{"formula": "cubic copper (Cu)", "sg": "Fm-3m, cubic", "case": "Mg-F complex formed by replacing two Cu atoms with one Mg and one F, 108-atom host supercell", "xc": "RPBE on rescaled r2SCAN geometries", "remark": "the same calculation in r2SCAN missed its lab check on indium's pairs in Cu and Ag", "E_b of the most stable configuration found (E_b > 0 for attraction) [eV]": 0.714}
{"formula": "Al", "sg": "Fm-3m", "case": "Si-O pair (Si on Al's site and interstitial O), 108-site supercell, 1.88 Å apart, sharing no host neighbours, O beside 3 Al", "xc": "RPBE on rescaled r2SCAN geometries", "remark": "not checked against measurements; takes r2SCAN's k-mesh correction, which is too large for this functional", "E_bind (> 0 attractive, < 0 repulsive) [eV]": -0.426}
{"formula": "one Sb atom on free-standing monolayer 1T-PtS2 with one S vacancy in the upper face", "xc": "HSE06+rVV10 on r2SCAN+rVV10 geometries", "remark": "the same calculation in r2SCAN+rVV10 missed its lab check; may not be converged", "depth of the deepest binding site below the free-atom energy (positive if bound) [eV]": 3.79, "E_TS − E_free atom for penetration through the sheet [eV]": -0.55, "energy of the lowest-energy site referenced to the adatom on the pristine sheet [eV]": -2.70, "E_TS for penetration vs. adatom on the pristine sheet [eV]": 0.54}
{"formula": "lone Rh atom on free-standing graphene with a single C vacancy, strained by +4% biaxially", "xc": "r2SCAN+rVV10", "remark": "this method missed its lab check", "depth of the deepest binding site below the free-atom energy (positive if bound) [eV]": 8.91, "E_TS − E_free atom for penetration through the sheet [eV]": -6.90, "energy change on moving one Rh atom from the bulk to its most stable site [eV]": -3.13, "energy change on moving one Rh atom from the bulk to the transition state for crossing the sheet [eV]": -1.12, "energy of the lowest-energy site referenced to the adatom on the pristine sheet [eV]": -7.09, "E_TS for penetration vs. adatom on the pristine sheet [eV]": -5.09}
{"formula": "single Mg atom on freestanding monolayer 1H-WSe2 with one W and three adjacent Se atoms removed from the upper face", "xc": "RPBE on r2SCAN+rVV10 geometries", "remark": "the same calculation in r2SCAN+rVV10 missed its lab check", "depth of the deepest binding site below the free-atom energy (positive if bound) [eV]": 2.02, "E_TS − E_free atom for penetration through the sheet [eV]": -1.64, "energy of the lowest-energy site referenced to the adatom on the pristine sheet [eV]": -2.08, "E_TS for penetration vs. adatom on the pristine sheet [eV]": -1.70}
{"formula": "single Rh atom on freestanding 1H-NbS2 monolayer with an S divacancy formed by removing the top and bottom S atoms of one column", "xc": "r2SCAN+rVV10 on rev-vdW-DF2 geometries", "remark": "this method missed its lab check; noisy, as this method makes the sheet falsely magnetic", "depth of the deepest binding site below the free-atom energy (positive if bound) [eV]": 6.29, "E_TS − E_free atom for penetration through the sheet [eV]": -4.60, "energy of the lowest-energy site referenced to the adatom on the pristine sheet [eV]": -2.16, "E_TS for penetration vs. adatom on the pristine sheet [eV]": -0.47}
{"formula": "In single atom + V_S(top) in free-standing 1T-TiS2 monolayer", "xc": "r2SCAN+rVV10", "remark": "this method missed its lab check", "depth of the deepest binding site below the free-atom energy (positive if bound) [eV]": 2.96, "E_TS − E_free atom for penetration through the sheet [eV]": -0.09, "energy change on moving one In atom from the bulk to its most stable site [eV]": -0.31, "energy change on moving one In atom from the bulk to the transition state for crossing the sheet [eV]": 2.55, "energy of the lowest-energy site referenced to the adatom on the pristine sheet [eV]": 0.01, "E_TS for penetration vs. adatom on the pristine sheet [eV]": 2.88}
{"formula": "cubic molybdenum (Mo)", "sg": "Im-3m, cubic", "case": "Al_Mo-C_i pair, supercell of 108 sites, pair distance 2.22 Å, 4 shared host neighbours, C with 5 neighbouring Mo", "xc": "PBEsol on rescaled r2SCAN geometries", "remark": "not checked against measurements; the interaction reaches far, so further shells and periodic images may matter", "E_bind (> 0 attractive, < 0 repulsive) [eV]": -0.309}
{"formula": "lone Ag atom on free-standing graphene with a single C vacancy, strained by +2% biaxially", "xc": "HSE06+rVV10 on r2SCAN+rVV10 geometries", "remark": "the same calculation in r2SCAN+rVV10 missed its lab check", "depth of the deepest binding site below the free-atom energy (positive if bound) [eV]": 2.32, "E_TS − E_free atom for penetration through the sheet [eV]": 0.07, "energy of the lowest-energy site referenced to the adatom on the pristine sheet [eV]": -2.15, "E_TS for penetration vs. adatom on the pristine sheet [eV]": 0.25}
{"formula": "one magnesium atom on free-standing graphene with a double vacancy whose 4 edge atoms are replaced by oxygen", "xc": "RPBE on r2SCAN+rVV10 geometries", "remark": "the same calculation in r2SCAN+rVV10 missed its lab check", "depth of the deepest binding site below the free-atom energy (positive if bound) [eV]": -0.24, "energy of the lowest-energy site referenced to the adatom on the pristine sheet [eV]": 0.19}
{"formula": "one Mo atom on free-standing monolayer h-BN with a four-atom hole (one N and its three neighbours) whose 6 rim atoms are replaced by O", "xc": "RPBE on r2SCAN+rVV10 geometries", "remark": "the same calculation in r2SCAN+rVV10 missed its lab check", "depth of the deepest binding site below the free-atom energy (positive if bound) [eV]": -0.19, "energy of the lowest-energy site referenced to the adatom on the pristine sheet [eV]": 0.06}
{"formula": "one gallium atom on an unsupported, defect-free monolayer of 1T-PtSe2", "xc": "HSE06+rVV10 on r2SCAN+rVV10 geometries", "remark": "the same calculation in r2SCAN+rVV10 missed its lab check; may not be converged", "depth of the deepest binding site below the free-atom energy (positive if bound) [eV]": 2.68, "E_TS − E_free atom for penetration through the sheet [eV]": -0.28}
{"formula": "one Pt atom on free-standing pristine graphene", "xc": "RPBE on r2SCAN+rVV10 geometries", "remark": "the same calculation in r2SCAN+rVV10 missed its lab check", "depth of the deepest binding site below the free-atom energy (positive if bound) [eV]": 1.09, "E_TS − E_free atom for penetration through the sheet [eV]": 7.33}
{"formula": "single sodium adatom on suspended monolayer GaS without defects", "xc": "r2SCAN+rVV10", "remark": "this method missed its lab check", "depth of the deepest binding site below the free-atom energy (positive if bound) [eV]": 0.87, "E_TS − E_free atom for penetration through the sheet [eV]": 1.42, "energy change on moving one Na atom from the bulk to its most stable site [eV]": 0.27, "energy change on moving one Na atom from the bulk to the transition state for crossing the sheet [eV]": 2.55}
{"formula": "Pd adatom on a free-standing 1H-WSe2 monolayer with a nearest-neighbour Se divacancy in the top layer", "xc": "rev-vdW-DF2 on r2SCAN+rVV10 geometries", "remark": "the same calculation in r2SCAN+rVV10 missed its lab check", "depth of the deepest binding site below the free-atom energy (positive if bound) [eV]": 4.32, "E_TS − E_free atom for penetration through the sheet [eV]": 0.03, "energy of the lowest-energy site referenced to the adatom on the pristine sheet [eV]": -2.36, "E_TS for penetration vs. adatom on the pristine sheet [eV]": 1.99}
{"formula": "single tantalum adatom on suspended monolayer GaSe without defects", "xc": "r2SCAN+rVV10", "remark": "this method missed its lab check; a lower state that displaces an atom of the sheet isn't counted", "depth of the deepest binding site below the free-atom energy (positive if bound) [eV]": 4.55, "energy change on moving one Ta atom from the bulk to its most stable site [eV]": 3.76}
{"formula": "one C atom on free-standing graphene with a single C vacancy", "xc": "r2SCAN+rVV10", "remark": "barely checked against measurements", "E(host) + E(free atom) − E(host + atom) at the lowest-energy site [eV]": 15.54}
{"formula": "one Au adatom on unsupported graphene with a four-atom hole (a C and its three first neighbours) whose 6 dangling bonds are each passivated by one H", "xc": "HSE06+rVV10 on r2SCAN+rVV10 geometries", "remark": "the same calculation in r2SCAN+rVV10 missed its lab check", "depth of the deepest binding site below the free-atom energy (positive if bound) [eV]": 1.11, "energy of the lowest-energy site referenced to the adatom on the pristine sheet [eV]": -0.80}
{"formula": "single Au atom on freestanding monolayer 1H-MoS2 with one Mo and three adjacent S atoms removed from the upper face", "xc": "rev-vdW-DF2 on r2SCAN+rVV10 geometries", "remark": "the same calculation in r2SCAN+rVV10 missed its lab check", "depth of the deepest binding site below the free-atom energy (positive if bound) [eV]": 3.19, "E_TS − E_free atom for penetration through the sheet [eV]": -2.50, "energy of the lowest-energy site referenced to the adatom on the pristine sheet [eV]": -2.29, "E_TS for penetration vs. adatom on the pristine sheet [eV]": -1.60}
{"formula": "one Ti atom on free-standing monolayer 1T-TiS2 with one S vacancy in the upper face", "xc": "rev-vdW-DF2 on r2SCAN+rVV10 geometries", "remark": "the same calculation in r2SCAN+rVV10 missed its lab check; a lower state that displaces an atom of the sheet isn't counted", "depth of the deepest binding site below the free-atom energy (positive if bound) [eV]": 5.46, "energy of the lowest-energy site referenced to the adatom on the pristine sheet [eV]": 0.47}
{"formula": "one Cr atom on a free-standing trigonal-prismatic (1H) MoTe2 monolayer missing one Te atom from its upper face", "xc": "RPBE on r2SCAN+rVV10 geometries", "remark": "the same calculation in r2SCAN+rVV10 missed its lab check", "depth of the deepest binding site below the free-atom energy (positive if bound) [eV]": 2.51, "E_TS − E_free atom for penetration through the sheet [eV]": 0.26, "energy of the lowest-energy site referenced to the adatom on the pristine sheet [eV]": -1.85, "E_TS for penetration vs. adatom on the pristine sheet [eV]": 0.92}
{"formula": "one Na atom on a perfect, vacancy-free 1H-MoS2 ML sheet (freestanding)", "xc": "r2SCAN+rVV10", "remark": "this method missed its lab check", "depth of the deepest binding site below the free-atom energy (positive if bound) [eV]": 1.50, "E_TS − E_free atom for penetration through the sheet [eV]": 6.63, "energy change on moving one Na atom from the bulk to its most stable site [eV]": -0.36, "energy change on moving one Na atom from the bulk to the transition state for crossing the sheet [eV]": 7.76}
{"formula": "one Ga atom on free-standing monolayer 1H-WSe2 with two Se vacancies, one in each face and as close as they can be", "xc": "HSE06+rVV10 on r2SCAN+rVV10 geometries", "remark": "the same calculation in r2SCAN+rVV10 missed its lab check", "depth of the deepest binding site below the free-atom energy (positive if bound) [eV]": 2.38, "E_TS − E_free atom for penetration through the sheet [eV]": -0.18, "energy of the lowest-energy site referenced to the adatom on the pristine sheet [eV]": -1.47, "E_TS for penetration vs. adatom on the pristine sheet [eV]": 0.72}
{"formula": "free-standing defect-free H-phase MoS2 monolayer with one Ti adatom, at 2% biaxial tensile strain", "xc": "r2SCAN+rVV10", "remark": "this method missed its lab check", "depth of the deepest binding site below the free-atom energy (positive if bound) [eV]": 2.62, "E_TS − E_free atom for penetration through the sheet [eV]": -1.41, "energy change on moving one Ti atom from the bulk to its most stable site [eV]": 2.26, "energy change on moving one Ti atom from the bulk to the transition state for crossing the sheet [eV]": 3.46}
{"formula": "one W atom on free-standing monolayer h-BN with a single N vacancy", "xc": "RPBE on r2SCAN+rVV10 geometries", "remark": "the same calculation in r2SCAN+rVV10 missed its lab check", "depth of the deepest binding site below the free-atom energy (positive if bound) [eV]": 4.11, "E_TS − E_free atom for penetration through the sheet [eV]": -1.38, "energy of the lowest-energy site referenced to the adatom on the pristine sheet [eV]": -4.23, "E_TS for penetration vs. adatom on the pristine sheet [eV]": -1.49}
{"formula": "lone aluminum (Al) atom on free-standing monolayer h-BN with an isolated B vacancy, lattice stretched 2% in both in-plane directions", "xc": "rev-vdW-DF2 on r2SCAN+rVV10 geometries", "remark": "the same calculation in r2SCAN+rVV10 missed its lab check", "depth of the deepest binding site below the free-atom energy (positive if bound) [eV]": 11.05, "energy of the lowest-energy site referenced to the adatom on the pristine sheet [eV]": -10.70}
{"formula": "free-standing defect-free H-phase MoS2 monolayer with one W adatom, at 2% biaxial tensile strain", "xc": "r2SCAN+rVV10", "remark": "this method missed its lab check; a lower state that displaces an atom of the sheet isn't counted", "depth of the deepest binding site below the free-atom energy (positive if bound) [eV]": 4.19, "energy change on moving one W atom from the bulk to its most stable site [eV]": 4.17}
{"formula": "single Fe atom on freestanding InSe monolayer with one Se vacancy in the top Se layer", "xc": "RPBE on r2SCAN+rVV10 geometries", "remark": "the same calculation in r2SCAN+rVV10 missed its lab check", "depth of the deepest binding site below the free-atom energy (positive if bound) [eV]": 3.34, "E_TS − E_free atom for penetration through the sheet [eV]": -1.33, "energy of the lowest-energy site referenced to the adatom on the pristine sheet [eV]": -1.98, "E_TS for penetration vs. adatom on the pristine sheet [eV]": 0.03}
{"formula": "single vanadium adatom on suspended monolayer GaSe without defects", "xc": "HSE06+rVV10 on r2SCAN+rVV10 geometries", "remark": "the same calculation in r2SCAN+rVV10 missed its lab check", "depth of the deepest binding site below the free-atom energy (positive if bound) [eV]": 2.30}
{"formula": "CuAl2", "sg": "I4/mcm", "case": "H-N pair (interstitial H and interstitial N), θ phase structure, 96-site supercell", "xc": "r2SCAN", "remark": "not checked against measurements", "E_b of the most stable configuration found (E_b > 0 for attraction) [eV]": 0.134}
{"formula": "Ru adatom on suspended single-layer 1H-MoS2 with a single Re_Mo substitution", "xc": "HSE06+rVV10 on r2SCAN+rVV10 geometries", "remark": "the same calculation in r2SCAN+rVV10 missed its lab check", "depth of the deepest binding site below the free-atom energy (positive if bound) [eV]": 3.06, "E_TS − E_free atom for penetration through the sheet [eV]": -0.37, "energy of the lowest-energy site referenced to the adatom on the pristine sheet [eV]": -0.57, "E_TS for penetration vs. adatom on the pristine sheet [eV]": 2.12}
{"formula": "single Sn atom on freestanding 1H-WS2 monolayer with two adjacent S column vacancies (four S atoms missing)", "xc": "rev-vdW-DF2 on r2SCAN+rVV10 geometries", "remark": "the same calculation in r2SCAN+rVV10 missed its lab check; a lower state that displaces an atom of the sheet isn't counted", "depth of the deepest binding site below the free-atom energy (positive if bound) [eV]": 3.34, "energy of the lowest-energy site referenced to the adatom on the pristine sheet [eV]": -2.31}